Simulation summary

| Crystal | System | Method | Remark | Result |
|---|---|---|---|---|
| (0001) face of beta-Si3N4 bearing 6.0 fluorine atoms and 6.0 NH groups per square nanometer | etch step (*N)SiF3 + COF2(g) → *N(COF) + SiF4(g) (COF2 breaking the last Si-N back bond; once the site has reacted with 2 HF), periodic slab with a lateral area of 1.50 nm² | r2SCAN+rVV10 | charges from the smooth valence density | q_Bader(reacting Si) at the TS 3.24 e; q_Bader(reacting N) at the TS -1.90 e; q_Bader(reacting C) at the TS 2.10 e; q_Bader(reacting F) at the TS -0.65 e |
| (101) surface of α-cristobalite SiO2 with 4.9 F/nm² | ligand transfer F* + CF3COOH → CF3COO* + HF, which hands CF3COO to a top Si atom (originally bonded to 3 O and 1 F), lateral cell area of 1.63 nm² | r2SCAN+rVV10 | - | net Bader charge on the reacting Si atom at the saddle point 3.36 e; net Bader charge on the reacting F atom at the saddle point -0.80 e; net Bader charge on the reacting H atom at the saddle point 0.70 e |